First-principles data

Q: What does PBE give for LaAlGe (space group I41md) (remark: doubtful)?
A: The mean density of states in a window of roughly ±0.2 eV centred on EF is 0.234 states/eV per atom.

Q: What does SevenNet-0 (machine-learned potential) give for the L12 AuCu3 (1 1 1) surface (4.3 Å slab)?
A: The surface energy γ is 1.0 J m-2.

Q: What does PBEsol give for the (0 1 0) surface plane of sinoite (disilicon dinitride oxide) (5.5 Å slab)?
A: The electron affinity (EA) is 3.8 eV.

Q: What does PBEsol give for the Ge4S3Se5 (1 0 0) surface (space group No. 5) (15.3 Å slab)?
A: The electron affinity (EA) is 4.3 eV.

Task: estimate the SCAN result for the (100) surface of In4AlP2As3 (space group C2) (9.4 Å film).
Answer: IP 4.6 eV

Q: What does PBE give for the (001) surface of CoCu2 (space group I4/mmm) (11.2 Å film)?
A: The mean density of states in a window of roughly ±0.2 eV centred on EF is 0.911 states/eV per atom, the spin polarization P close to the Fermi level is -62.64 % and the largest on-site spin moment is 1.655 μB.

Task: estimate the r²SCAN+rVV10 result for the TiWNi2 (1 1 0) surface (space group No. 123) (7.5 Å slab) (remark: doubtful).
Answer: E_vac − EF 4.3 eV

Task: estimate the r²SCAN+rVV10 result for the point defect Ge_Al in TiCuAl4 (space group No. 139) (25% Ge-doped) (remark: doubtful).
Answer: mean density of states in a window of roughly ±0.4 eV centred on EF 0.393 states/eV per atom

Experimentally, Bi2Te3 (R-3m) has an ionisation energy of 5.3 eV (photoemission threshold).
Q: What does HSE06@PBE give for a sheet of Bi2Te3 (space group R-3m) (2 layers)?
A: The IP is 5.1 eV.

Task: estimate the PBE result for the In2CN (11-20) surface (space group No. 166) (6.7 Å slab).
Answer: mean density of states in a window of roughly ±0.2 eV centred on EF 0.588 states/eV per atom

Task: estimate the PBE result for the MgNiF4 (1 0 0) surface (space group No. 65) (6.6 Å slab).
Answer: IP 7.5 eV

Task: estimate the PET-OMat-S (machine-learned potential) result for ZnCd2WN4 (space group Pc).
Answer: compression modulus 119 GPa